First-principles data

initially bare (110)-oriented rutile SnO₂ after a surface uptake of 7.0 × 10¹⁴ HF/cm², reaction HF(g) → HF(surface, split or whole), 1.29 nm² slab cell
functional: rev-vdW-DF2//r²SCAN+rVV10
remark: not checked against measurements; sensitive to the slab's thickness
average reaction energy from zero to this coverage: -1.39 eV
mean ΔE_rxn from 4.7 nm⁻² up to this coverage: -0.59 eV

initially bare Si(111), with adatoms and rest atoms (2×2), after adsorbing 3.9 Br per nm², reaction HBr(g) → Br(surface) + 1/2 H2(g), 1.53 nm² cell
functional: RPBE//r²SCAN+rVV10
remark: r2SCAN+rVV10 missed its lab check on metals
average reaction energy from zero to this coverage: -1.51 eV

(0001) surface of GaN, three quarters of its topmost gallium atoms capped by OH and the remainder by H₂O, after exchanging 8.6 OH per square nanometer for bromine, reaction OH(surface) + 1/2 Br2(g) → Br(surface) + 1/2 O2(g) + 1/2 H2(g), 1.05 nm² slab cell
functional: HSE06//r²SCAN+rVV10
remark: not checked against measurements; a rebuilt layer, which a real surface needn't reach; the polar slab has an unscreened field; the starting surface has a lower form
average reaction energy from zero to this coverage: 1.74 eV

Ta(110) + 19.6 Cl/nm² (adsorbed on the bare surface), reaction Cl(g) → Cl(surface), 0.92 nm² slab cell
functional: rev-vdW-DF2//r²SCAN+rVV10
remark: r2SCAN+rVV10 missed its lab check; a rebuilt layer, which a real surface needn't reach
average reaction energy from zero to this coverage: -3.52 eV

β-Si₃N₄(101̄0) terminated with 4.5 NH₂ and 4.5 NH per nm², at an adsorbed HF coverage of 0.8 per nm², reaction HF(g) → HF(surface, split or whole), 1.32 nm² slab cell
functional: r²SCAN+rVV10
remark: not checked against measurements
average reaction energy from zero to this coverage: -1.59 eV

Ge(111)–Cl (one Cl per surface Ge) after uptake of 7.2 O per nm², reaction H2O(g) → O(surface) + H2(g), 1.25 nm² slab cell
functional: r²SCAN+rVV10
remark: this method missed its lab check on metals; a rebuilt layer, which a real surface needn't reach
average reaction energy from zero to this coverage: 0.22 eV

Ir(111) + 5.2 O/nm² (adsorbed on the bare surface), reaction 1/2 O2(g) → O(surface), 0.76 nm² slab cell
functional: rev-vdW-DF2//r²SCAN+rVV10
remark: r2SCAN+rVV10 missed its lab check
average reaction energy from zero to this coverage: -1.82 eV
mean ΔE_rxn from 3.9 nm⁻² up to this coverage: -1.68 eV

W(110) + 10.6 Br/nm² (adsorbed on the bare surface), reaction HBr(g) → Br(surface) + 1/2 H2(g), 0.85 nm² slab cell
functional: RPBE//r²SCAN+rVV10
remark: r2SCAN+rVV10 missed its lab check
average reaction energy from zero to this coverage: -0.84 eV

clean (111) surface of Cu₂O following HCl adsorption to a coverage of 7.3 molecules/nm², reaction HCl(g) → HCl(surface, split or whole), 1.24 nm² slab cell
functional: RPBE//r²SCAN+rVV10
remark: not checked against measurements; a rebuilt layer, which a real surface needn't reach
average reaction energy from zero to this coverage: -0.98 eV
mean ΔE_rxn from 4.8 nm⁻² up to this coverage: -0.46 eV

O adsorbed on clean InP(110), coverage 2.0 nm⁻², reaction H2O(g) → O(surface) + H2(g), 1.47 nm² slab cell
functional: rev-vdW-DF2//r²SCAN+rVV10
remark: r2SCAN+rVV10 missed its lab check on metals; a rebuilt layer, which a real surface needn't reach
average reaction energy from zero to this coverage: -0.37 eV

surface of amorphous Al₂O₃, initially clean, on which O atoms at an areal density of 7.2 nm⁻² have each been replaced with 2 Cl, reaction O(surface) + 2 HCl(g) → 2 Cl(surface) + H2O(g), 1.11 nm² slab cell
functional: RPBE//r²SCAN+rVV10
remark: not checked against measurements; a rebuilt layer, which a real surface needn't reach; one patch of a glass that a learned potential made
mean ΔE_rxn from 5.4 nm⁻² up to this coverage: -0.02 eV

Rh(100) + 20.9 H/nm² (adsorbed on the bare surface), reaction H(g) → H(surface), 1.15 nm² slab cell
functional: rev-vdW-DF2//r²SCAN+rVV10
remark: r2SCAN+rVV10 missed its lab check; r2SCAN+rVV10's magnetism here may be an artefact
average reaction energy from zero to this coverage: -2.86 eV